DFT results

Task: estimate the DFT (r2SCAN) result for an In atom (bonded to 5 O; to 6 O without the defect; 3.94 Å from the defect) at an O vacancy holding one H (charge -1; as H on metal; the missing O was bonded to 1 Ga and 2 Zn; nearest metals Zn at 1.6 Å, Ga at 1.7 Å, Zn at 2.1 Å, Zn at 2.8 Å and Zn at 3.7 Å) in reduced-density amorphous InGaZnO4 (ρ = 5.24 g cm⁻³) (remark: not checked against measurements; a learned potential made the glass; it may ionize in a larger cell; metals trap two of the electrons, and in HSE06 such forms are almost never as stable as charge +1; without the cell's charged background, about 0.2 eV higher per unit of positive charge; with the core hole its sign may differ).
Answer: initial-state In 1s binding-energy shift (relative to its element's mean in the defect-free film) 0.01 eV and initial-state In 1s binding-energy shift (relative to the same atom without the defect) -0.10 eV